hydroxylated bixbyite Y2O3(111) surface with 3.1 bridging OH/nm², band of the Si-O stretch of O bonded to Si and two Y (one mode per cell) at the reacting site after the step O-H* + SiMe3(NMe2) → O-SiMe3* + HNMe2, 1.9 nm² cell by rev-vdW-DF2 (remark: the product may have lower forms) -> avg. bond length (stretching bonds) 1.644 Å
Cu(CH3N(CH2)CH2CH(CH3)O)(dmap) adsorbed on Al/Cu-terminated θ-CuAl2(101), dmap: 1-dimethylamino-2-propoxide by rev-vdW-DF2 (remark: the surface itself rearranges; some starts fell apart, so it may be short-lived) -> shortest adsorbate-surface Cu-Cu bond length 2.39 Å, closest Cu(ads)–Al(surf) contact 2.58 Å, closest C(ads)–Al(surf) contact 2.02 Å, closest O(ads)–Al(surf) contact 1.78 Å, closest O(ads)–Cu(surf) contact 2.15 Å, longest Cu-N bond length in the adsorbate 2.27 Å
amorphous In-Ga-Zn-O (In:Ga:Zn = 3:2:1), Ga atom (neighbours O at 1.87, 1.87 and 1.95 Å; H at 1.61 and 2.00 Å; nearest metal Zn at 3.17 Å; 1.61 Å from the defect) at an O vacancy holding two H (charge 0; as two H on metals; the missing O was bonded to 1 In, 1 Ga and 1 Zn; nearest metals Ga at 1.8 Å, Zn at 1.9 Å, In at 2.2 Å, Ga at 3.2 Å and Ga at 3.5 Å) by DFT (r2SCAN) (remark: not checked against measurements; a learned potential made the glass; with the core hole its sign may differ) -> Ga 1s BE shift (initial state only) vs. mean Ga BE of the defect-free film 0.14 eV, initial-state Ga 1s core-level shift (CLS) from the same atom's binding energy in the pristine structure 0.29 eV
HfO2 film on the Si(001) substrate, O vacancy (charge +1; spin moment 1 μB; 3.2 Å into the amorphous HfO2 from the interface; nearest its centre are Hf at 2.1 Å, Hf at 2.2 Å and Hf at 2.4 Å) in a stack by PBEsol on HSE06 geometries (remark: atoms' shifts narrowly missed their lab check; one small model of the interface) -> defect-induced Hf 4f core-level binding energy shift (initial-state approximation, mean of 2 atoms at 3.6 Å from the defect centre) 0.29 eV, initial-state contribution to the defect-induced O 1s binding-energy shift of an atom 3.7 Å from the defect's center 0.28 eV, initial-state contribution to the defect-induced O 1s binding-energy shift of an atom 4.0 Å from the defect's center 0.11 eV
interstitial H near the GeO2/Ge(110) interface, 2.4 Å into the Ge from interface 2, bonded to 2 Ge at charge +1, bonded to 1 Ge at charge -1 by TASK (remark: one site in one model; the same calculation in HSE06 missed its lab check) -> disproportionation energy U_eff for 2 D^q → D^(q+1) + D^(q−1), q = 0 -0.65 eV
amorphous In-Ga-Zn-O (In:Ga:Zn = 2:1:3), In atom (bonded to 5 O at 2.09 to 2.22 Å), defect-free, quenched sample 3 by DFT (r2SCAN) (remark: such values missed their lab check, which had only other elements; a learned potential made the glass) -> indium-115 quadrupolar coupling C_Q 69 MHz, EFG asymmetry parameter η 0.24
a-GaZnO (Ga:Zn = 1:5), Zn atom (bonded to 4 O; 3.30 Å from the defect) (the higher in coupling of 2 such) at an O vacancy holding one H (charge -1; as H on metal; the missing O was bonded to 1 Ga and 3 Zn; nearest metals Ga at 1.6 Å, Zn at 1.7 Å, Zn at 2.1 Å, Zn at 2.2 Å and Zn at 3.0 Å) by DFT (r2SCAN) (remark: such values missed their lab check; a learned potential made the glass; it may ionize in a larger cell; metals trap two of the electrons, and in HSE06 such forms are almost never as stable as charge +1; the sign means little, as η is near 1) -> ⁶⁷Zn C_Q 12.1 MHz, EFG asymmetry parameter η 0.90
reaction of InF2I with HI to form InFI2 and HF in the gas phase by ωB97X-D3(BJ) -> reaction entropy change ΔS at 298 K and a pressure of 1 bar -7.9 J/(mol K), change in zero-point energy on reaction 7.3 kJ mol⁻¹
cubic NiSi2 (Fm-3m), Pt solute, rich limits set by the pure elements or spontaneous vacancies, ignoring other compounds by PBEsol on r2SCAN geometries (remark: the same calculation in r2SCAN missed its lab check; may not be converged with the cell's size; this route is in doubt) -> Ni-rich equilibrium activation enthalpy of diffusion via V_Si, with its most stable site as the zero of energy 2.14 eV, Q (V_Si mechanism, equilibrium, Si-rich, from the most stable site) 3.08 eV
zb-ZnS:Cd with Cd on 8.33% of cation sites, stress-free, one quasi-random Zn44Cd4S48 cell by HSE06 on r2SCAN+rVV10 geometries (remark: not checked against measurements) -> energy relative to the wurtzite-type (B4) structure -2.8 meV per formula unit
reaction Co(tmeda)Cl2(g) + 5/3 AlI3(g) → CoAl(s) + 2/3 AlCl3(g) + 1/2 C2H4(g) + 2 HCN(g) + 5/2 I2(g) + 3 CH4(g), tmeda: tetramethylethylenediamine by ωB97M-V with measured sublimation enthalpies and rev-vdW-DF2's formation energy of the solid (remark: this method missed its lab check) -> ΔH_rxn(298 K) 4.24 eV
a-GaZnO (Ga:Zn = 2:1), 96 O atoms, defect-free, quenched sample 8 by DFT (r2SCAN) (remark: not checked against measurements; a learned potential made the glass) -> initial-state σ(ΔE_B) of O 1s across atoms 0.35 eV, initial-state min(E_B) − ⟨E_B⟩ for O 1s -0.94 eV, maximum ΔE_B(O 1s) (initial-state, relative to the atoms' mean) 0.85 eV
CdS (P63mc), wurtzite structure, in shear on (0001) along [1-100], other stresses relaxed by DFT (PBEsol) -> shear force per unit deformed area at 21% shear strain 2.52 GPa, shear force per unit deformed area at 24.5% shear strain 2.67 GPa, shear force per unit deformed area at 28% shear strain 2.71 GPa, shear force per unit deformed area at 29.8% shear strain 2.67 GPa, shear force per unit deformed area at 31.5% shear strain 2.60 GPa
alpha-Al2O3 (R-3c), La_Al center, net spin 2 μB at charge +2 and 1 μB at charge +1 by HISS (remark: such values missed their lab check) -> reorganisation energy λ for q = +2, starting at the q = +1 equilibrium geometry 1.32 eV, Huang–Rhys factor for lattice relaxation after the charge-state change +1 → +2, evaluated in charge state +2 23, energy of the effective phonon mode at charge +2, 1D configuration coordinate for the +2/+1 transition 47 meV, reorganisation energy λ for q = +1, starting at the q = +2 equilibrium geometry 1.94 eV, Huang–Rhys factor for lattice relaxation after the charge-state change +2 → +1, evaluated in charge state +1 32, energy of the effective phonon mode at charge +1, 1D configuration coordinate for the +2/+1 transition 55 meV
wurtzite GaN (P63mc), Cd on Ga's site next to interstitial Ga, charge +2, atom: Cd with 5 N at 2.05 to 2.43 Å and 5 Ga at 2.40 to 2.62 Å, part of the defect by PBEsol ΔSCF on r2SCAN geometries (remark: such values missed their lab check, which had only other elements) -> Cd 3d XPS chemical shift vs. Cd on the Ga site (q = -1) 2.70 eV
α-cristobalite SiO2(101) with 4.9 single silanols per nm², Fe atom (in CHFeO2; bonded to 2 O, and to 2 O of the surface) of the adsorbed product of the step O-Fe(C5H5)* + HCOOH → O-Fe(O2CH)* + CpH (earlier: FeCp2 binds at O-H and loses Cp as CpH), coverage 0.61 per nm² by r2SCAN ΔSCF on r2SCAN+rVV10 geometries (remark: not checked against measurements; the product may have lower forms; about the mean of a spin-split line; functionals disagree widely; less sure for a transition metal in a compound) -> initial-state part of the Fe 2p3/2 shift (relative to Fe bonded to 10 C in gaseous FeCp2) 1.49 eV
adsorbed (CH3)2NNH2 splitting into adsorbed N(CH3)2 and NH2 on Mo(110) predosed with 1.7 PhEt per nm², 1.75 nm² cell, PhEt: ethylbenzene by harmonic transition-state theory on r2SCAN+rVV10//rev-vdW-DF2 (remark: the same calculation in rev-vdW-DF2 missed its lab check on clean surfaces' barriers; the search may have missed a lower arrangement of the layer; may be too fast, as any rise to the separated fragments isn't counted) -> log10 of the forward rate constant in s⁻¹ at 200 °C 8.7, log10 of the forward rate constant in s⁻¹ at 300 °C 9.6, log10 of the forward rate constant in s⁻¹ at 400 °C 10.2
yttrium-doped cubic SrTiO3 (space group Pm-3m), 12.5% Sr-site substitution, 2.1×10²¹ cm⁻³, periodic array of neutral dopants, at the undoped r2SCAN lattice, no spin-orbit coupling by TASK on r2SCAN geometries (remark: not checked against measurements; forms that distort the whole host were lower) -> doped-to-undoped band velocity ratio at the Fermi surface, corrected for supercell band folding 0.96, unfolded-band spectral weight at k_F 99 %, relative Y weight in the band's Fermi-surface states 0.4 %, contribution of the replaced host atom to the band at the Fermi surface before doping 0.1 %
the aqueous cleavage of the Si-O bond of SiF3-OSi(OH)3 (a cluster model of SiO2) by HF2⁻, 2 further explicit waters, etchant at 1 mol/L, associative path by ωB97M-V/SMD//B3LYP-D4 (remark: this method missed its lab check) -> ΔG‡ component at 25 °C from the electronic energy in vacuum 107.3 kJ mol⁻¹, continuum solvation correction ΔΔG_solv to the free-energy barrier at 25 °C -84.8 kJ mol⁻¹, zero-point correction to the Gibbs free energy barrier at 25 °C -1.0 kJ mol⁻¹, ΔH_therm contribution to ΔG‡(25 °C) -3.1 kJ mol⁻¹, activation entropy term −TΔS‡ at 25 °C 7.3 kJ mol⁻¹
Y/Nb-substituted SrZrO3 in the perovskite structure (1 Zr-site Y and 1 Zr-site Nb per 8 f.u.), lowest arrangement found, stress-free, space group P-1, pseudocubic axes a ≤ b ≤ c, single domain at 0 K and fixed strain by DFT (PBEsol) (remark: the same calculation in r2SCAN+rVV10 missed its lab check) -> smallest principal value of the zero-frequency dielectric tensor 35.2, intermediate principal component of the diagonalized static dielectric tensor 63.0, largest principal zero-frequency dielectric constant 72.6
a-InGaO (In:Ga = 1:1), O atom (bonded to 2 In and 1 Ga; 3.08 Å from the defect) at an O vacancy (charge +2; the missing O was bonded to 3 In and 1 Ga; nearest metals In at 2.4 Å, In at 2.4 Å, Ga at 2.5 Å, In at 2.6 Å and Ga at 3.1 Å) by DFT (r2SCAN) (remark: such values missed their lab check; a learned potential made the glass; includes a lasting rearrangement of the glass) -> NQCC C_Q for ¹⁷O 5.10 MHz, EFG asymmetry parameter η 0.57
ordered Hf0.5Zr0.5O2 (Pc), N_O center, on the O site with 2 Hf + 1 Zr neighbours at a mean 2.11 Å, net spin 1 μB at charge 0 and 0 μB at charge -1, in a metastable form at charge -1 by hybrid DFT (HSE06) (remark: one charge is never the lowest (negative U); such barriers missed their lab check, and real ones can be far lower) -> classical electron-capture energy barrier from the crossing of the configuration-coordinate curves, initial charge 0 1.04 eV, E_b (Marcus), electron capture, q = 0 0.93 eV
β-Si3N4, Ti_Si-B_Si associate, in its lowest form at each charge by DD-r2SCAN (remark: the supercell may bias an open shell's anisotropy; not checked against measurements) -> slope of the defect formation energy versus biaxial strain in the (001) plane (tensile positive) for charge state 0 -40 meV/%, strain sensitivity of the defect formation energy under [100] uniaxial tensile stress, signed minimum over orientations (q = 0) -65 meV/%, dE_f/dε for uniaxial stress ∥ [100] (ε > 0 in tension, q = 0, max. over orientations) 20 meV/%
GaAlAs2 (P-4m2) with Se on 3.12% of the As sites (6.8×10²⁰ cm⁻³), ordered alloy, periodic array of neutral dopants, at the undoped r2SCAN lattice, no spin-orbit coupling by HSE06 on r2SCAN geometries (remark: not checked against measurements; the sampled k-points may miss some valleys) -> electron Fermi energy (E_F − E_c) with the donors replaced by host atoms and their electrons compensated by jellium 0.395 eV